Calculated properties

aluminum (Al) (Fm-3m, no. 225), under equibiaxial tensile strain in the (110) plane, relaxed along the normal | r²SCAN (remark: past the first instability in r2SCAN) | distance between the Al-Al neighbours that the load stretches most (at 14% biaxial strain): 3.215 Å | distance between the Al-Al neighbours that the load stretches most (at 16% biaxial strain): 3.271 Å | distance between the Al-Al neighbours that the load stretches most (at 18% biaxial strain): 3.328 Å | distance between the Al-Al neighbours that the load stretches most (at 20% biaxial strain): 3.384 Å | distance between the Al-Al neighbours that the load stretches most (at 22% biaxial strain): 3.440 Å